formula  space group  system  functional  result
La$_2$AlSn  P2$_1$/m  -  r2SCAN  average partial charge on lanthanum by Bader partitioning 1.27 e; average partial charge on aluminum by Bader partitioning -0.66 e; average partial charge on tin by Bader partitioning -1.87 e
LaIrBr  P$\bar{3}$m1  193Ir Mössbauer parameters  r2SCAN+rVV10  Ir isomer shift δ (vs. Ir metal) 2.30 mm/s
Ba$_2$Sc$_2$Bi$_2$S  I4/mmm  -  r2SCAN+rVV10  fractional change in magnetic moment per fractional change in volume 2.10; hydrostatic bulk modulus 43.4 GPa
chromium(V) fluoride  C2/c  -  r2SCAN+U+rVV10  m$_e$* (DOS) 8.3 m_0; effective conduction band density of states (300 K) 6e+20 per cm³; spacing of the two lowest conduction bands in the spin channel of the CBM 0.04 eV; separation between E$_c$↑ and E$_c$↓ 0.85 eV; effective mass (holes) 17 m_0; hole DOS effective mass 14 m_0
LiCm2HO3  Immm  -  r2SCAN shifted to the HSE06 gap  optical absorption edge at 1 μm⁻¹ (direct transitions only) 4.09 eV; theoretical absorption onset energy minus bandgap 0.92 eV; optical absorption edge at 10 μm⁻¹ (direct transitions only) 4.65 eV; direct optical absorption coefficient α at λ = 589 nm 0.00 per μm; ideal PCE at 0.5 μm absorber thickness (direct transitions only) 0.0 %
AgCdBr$_3$  P2$_1$/m  -  r2SCAN+rVV10  Cd–Br nearest-neighbor distance 2.72 Å; Ag–Br nearest-neighbor distance 2.77 Å
MoCo2B4  Immm  -  r2SCAN  molybdenum 4d density of states at the Fermi energy per eV per molybdenum atom 0.41; cobalt 3d density of states at the Fermi energy per eV per cobalt atom 0.54; boron 2p density of states at the Fermi energy per eV per boron atom 0.069
K$_2$HgSiTe$_4$  I$\bar{4}$2m  -  r2SCAN+rVV10  in-plane (ab) hole effective mass 0.95 m_0; c-axis hole effective mass 0.87 m_0